DFT results

Sc3SnS6 in R-3, No. 148
functional: r2SCAN
shear modulus: 29.7 GPa
Young's modulus: 78.2 GPa
Poisson ratio: 0.32
density: 3.31 g/cm³
hydrostatic bulk modulus: 71.3 GPa
universal anisotropy index: 0.21

ZnIn2Te4 in I-4, No. 82
functional: r2SCAN+rVV10
shear modulus: 17.7 GPa
Young's modulus: 44.7 GPa
Poisson ratio: 0.26
density: 5.72 g/cm³
hydrostatic bulk modulus: 31.6 GPa
universal anisotropy index: 0.88
experimental value: density = 5.83 g/cm³ (defect chalcopyrite)

Y2Mg3Cu4 in C2/m, No. 12
functional: r2SCAN
shear modulus: 23.7 GPa
Young's modulus: 63.7 GPa
Poisson ratio: 0.34
density: 4.87 g/cm³
hydrostatic bulk modulus: 65.9 GPa
universal anisotropy index: 1.6

BaSrCoF6 in P-31c, No. 163
functional: r2SCAN+U
shear modulus: 17.7 GPa
Young's modulus: 47.9 GPa
Poisson ratio: 0.35
density: 4.08 g/cm³
hydrostatic bulk modulus: 49.0 GPa
universal anisotropy index: 2.1